Calculated properties

Task: estimate the r²SCAN result for an O atom (bonded to 2 In and 1 Ga at 1.79 to 2.20 Å) in amorphous multicomponent oxide with In, Ga and Zn cations in a mole ratio of 2:1:3 (defect-free, quenched sample 2) (remark: such values missed their lab check; a learned potential made the glass).
Answer: electric quadrupole coupling constant C_Q of the O-17 nucleus 4.87 MHz and quadrupolar asymmetry parameter η_Q 0.45

Q: What does HSE06 on r2SCAN geometries give for an O atom (bonded to 2 Ga and 1 Zn; to 1 In, 1 Ga and 1 Zn without the defect; 2.47 Å from the defect) at an O vacancy holding one H (charge -1; as H on metal; the missing O was bonded to 1 In, 1 Ga and 1 Zn; nearest metals Zn at 1.6 Å, In at 2.0 Å, Ga at 2.5 Å, Zn at 3.1 Å and Zn at 3.5 Å) in amorphous InGaZnO₄ generated with a cooling rate of 270 K/ps (remark: such values missed their lab check; a learned potential made the glass; it may ionize in a larger cell; metals trap two of the electrons, and in HSE06 such forms are almost never as stable as charge +1; includes a lasting rearrangement of the glass)?
A: The electric quadrupole coupling constant C_Q of the O-17 nucleus is 5.34 MHz.

Q: What does HSE06 on r2SCAN geometries give for an O atom (bonded to 2 In and 1 Ga; 2.81 Å from the defect) at an O vacancy holding two H (charge +2; as one H on metal and a hydroxyl; the missing O was bonded to 3 In and 1 Zn; nearest metals Zn at 1.8 Å, In at 2.1 Å, In at 2.4 Å, In at 2.4 Å and Ga at 3.8 Å) in amorphous multicomponent oxide with In, Ga and Zn cations in a mole ratio of 2:1:1 (remark: such values missed their lab check; a learned potential made the glass)?
A: The electric quadrupole coupling constant C_Q of the O-17 nucleus is 5.76 MHz.

Q: What does r²SCAN give for an O atom (bonded to 3 In and 1 Ga; 3.29 Å from the defect) at interstitial H (charge -1; as a hydroxyl; nearest metals Ga at 2.3 Å, In at 2.6 Å, Ga at 2.7 Å, In at 3.0 Å and Ga at 3.5 Å) in amorphous In-Ga oxide (In:Ga = 2:1) (remark: such values missed their lab check; a learned potential made the glass; it may ionize in a larger cell; metals trap two of the electrons, and in HSE06 such forms are almost never as stable as charge +1; includes a lasting rearrangement of the glass)?
A: The electric quadrupole coupling constant C_Q of the O-17 nucleus is 3.13 MHz and the quadrupolar asymmetry parameter η_Q is 0.85.